Simulation summary

compound; space group; case; functional; remark; surface energy per unit area [J m-2]
MgGaAlO₄; No. 74; (001) surface; r²SCAN; may be polar; 2.26
Rh₂B; No. 136; (111) surface; r²SCAN; perhaps lowered by a distortion; 1.92
ScTi₃C₄; No. 221; (100) surface; r²SCAN; -; 1.68
Rh₈ZnSi₃; No. 6; (013) surface; r²SCAN; -; 2.02
WB; No. 194; (10-10) surface; r²SCAN; perhaps lowered by a distortion; 1.98
Ag2ZnSiTe4; I-42m; (105) surface; r²SCAN; perhaps lowered by a distortion; 0.35
Zr3Nb2Ge3; P63/mcm; (11-22) surface; r²SCAN; -; 2.01
WTeSe; P-3m1; (0001) surface; r2SCAN+rVV10; -; 0.19
CoNi₃H₈; No. 221; (211) surface, spin-unpolarized; GGA-PBEsol; -; 0.93
Zr3Al2SiN; Fd-3m; (211) surface; r²SCAN; -; 1.65
Ru5Si3; Pbam; (201) surface; r²SCAN; -; 2.16
HfZrO; Cmmm; (130) surface; r²SCAN; -; 1.86
KBiO₃; No. 167; (01-18) surface; r²SCAN; -; 0.88
YIn₁₁N₁₂; No. 26; (310) surface; r2SCAN+rVV10; -; 1.69
K₆CdTl₆Pb₆; No. 148; (11-20) surface; r²SCAN; -; 0.20
Ni3Si2; Cmcm; (100) surface, no spin; r²SCAN; -; 1.75
HoScHg; No. 62; (101) surface; GGA-PBEsol; -; 1.26
BeS3; I-43m; (211) surface; r²SCAN; may be polar; 0.32
LiTl2CoF6; Fm-3m; (100) surface; r²SCAN; -; 0.26
Pd₃B₂; No. 167; (11-26) surface; r²SCAN; -; 1.51
Ca₃La₃Bi₂Te₄; No. 164; (01-13) surface; r2SCAN+rVV10; -; 0.65
InSbS₃; No. 62; (001) surface; r²SCAN; -; 0.08
BaPbTi₂O₆; No. 107; (110) surface; r²SCAN; -; 0.94
V2Mo3H; I-4m2; (116) surface; GGA-PBEsol; -; 3.07
AgBiSe₂; No. 227; (100) surface; r2SCAN+rVV10; perhaps lowered by a distortion; 0.67
MgHfS₃; No. 161; (0001) surface; r²SCAN; may be polar; 0.74
KSb₃S₅; No. 14; (11-1) surface; r2SCAN+rVV10; -; 0.25
Sn8Si4TeSe5S10; P1; (11-1) surface; r2SCAN+rVV10; -; 0.32
Ag₂CuSbTe₄; No. 121; (111) surface; r2SCAN+rVV10; -; 0.38
W₂Se₃S; No. 160; (11-20) surface; r2SCAN+rVV10; -; 1.95
2H-VTe₂; No. 194; (0001) surface; r2SCAN+D4; -; 0.15
Cd₂InAsS₂; No. 31; (130) surface; r²SCAN; -; 0.64